Calculated properties

- Ta(110) with a terrace F density of 0.8 per nm², etch step *TaF3 + *F → TaF4(g) (the Ta is an adatom, and takes F from the terrace), surface area of 1.23 nm² per cell: rev-vdW-DF2//r2SCAN+rVV10 (remark: not checked against measurements; the open-shell product is less sure) E_des(product) 3.37 eV
- β-Si₃N₄ (0001) slab with 6.0 surface NH₂ and 6.0 surface NH per square nanometer, etch step (*N)2(*NH)Si(NH2) + HF(g) + H2O(g) → (*N)2SiF(NH2)···*NH2 + H2O(g) (HF adding across the Si-N back bond (to *NH), with H2O as the proton's relay), surface area of 1.50 nm² per cell: RPBE//r2SCAN+rVV10 (remark: not checked against measurements; a better way to the gas may need less) E_des(product) 0.20 eV
- fivefold-coordinated site on the α-AlF₃ (011̄2) surface, ligand transfer F* + SiHCl(CH3)2 → H* + SiFCl(CH3)2, which hands H to a top Al atom (originally bonded to 5 F), surface area of 1.92 nm² per cell: HSE06-D3(BJ)//r2SCAN+rVV10 (remark: not checked against measurements; includes a rearrangement after desorption) E_des(product) -0.20 eV
- amorphous Ta₂O₅ with an areal OH density of 4.7 groups/nm², reaction O-H* + O-Ti(OiPr)3* → (O)2Ti(OiPr)2* + iPrOH (later ligand exchange; following O-H* + Ti(OiPr)4 → O-Ti(OiPr)3* + iPrOH; the grafted Ti is bonded to two O and one OH of the surface), A = 1.27 nm² per surface cell: HSE06-D3(BJ)//r2SCAN+rVV10 (remark: not checked against measurements; one patch of a glass that a learned potential made) energy required to desorb the gaseous product 1.76 eV
- slab of Si(110) whose top-layer atoms are each capped with one H, etch step (*Si)(*SiH)2Si• + SF4(g) → (*Si)(*SiH)2SiF + SF3(g) (the dangling bond taking F from SF4), simulation cell of 1.25 nm²: HSE06-D3(BJ)//r2SCAN+rVV10 with a ωB97M-V cluster correction (remark: not checked against measurements; a structure isn't fully relaxed; its electronic state is in doubt) E_des of the gaseous product 0.20 eV
- θ-TaN(0001), with a full layer of NH in the places of the next N, reaction N-Ta(NtBu)(NEt2)2* + NH2 → N-Ta(NtBu)(NEt2)(NEtCHMe)* + NH3 (hydrogen abstraction by a radical; following N-H* + Ta(NtBu)(NEt2)3 → N-Ta(NtBu)(NEt2)2* + HNEt2; the grafted Ta is bonded to one N of the surface), 0.89 nm² cell: r2SCAN+rVV10 (remark: not checked against measurements; its electronic state is in doubt) energy required to desorb the gaseous product 0.20 eV
- α-cristobalite SiO2(101) with 4.9 Cl per nm², etch step (*O)3SiCl + HF(g) + H2O(g) → (*O)2SiClF + *OH + H2O(g) (HF breaking the Si-O back bond, with H2O as the proton's relay), 1.63 nm² cell: HSE06-D3(BJ)//r2SCAN+rVV10 (remark: not checked against measurements; a better way to the gas may need less; the product is barely a minimum) E_des of the gaseous product 0.33 eV
- Ge(111) whose top-layer Ge atoms each carry one H, etch step (*Ge)SiBr3 + Br(g) → *Ge• + SiBr4(g) (Br• breaking the last Si-Ge back bond, from the Si side), surface area of 1.25 nm² per cell: r2SCAN+rVV10 (remark: not checked against measurements; its electronic state is in doubt) E_des(product) 0.32 eV
- Ti(0001) with 3.4 I per nm² on its terrace, etch step *TiI2 + *I → TiI3(g) (the Ti is an adatom, and takes I from the terrace), 1.19 nm² cell: r2SCAN+rVV10 (remark: not checked against measurements; r2SCAN+rVV10's magnetism here may be an artefact; the open-shell product is less sure; the product is barely a minimum) E_des(product) 5.24 eV